Computed values

Q: What does r2SCAN with semicore states give for an O atom (bonded to 1 In and 2 Ga at 1.86 to 2.19 Å) in a-InGaZnO₄ (low density, 5.53 g/cc) (non-defective cell, melt-quench realization 3) (remark: such values missed their lab check; a learned potential made the glass)?
A: The ¹⁷O quadrupolar coupling constant C_Q is 5.28 MHz.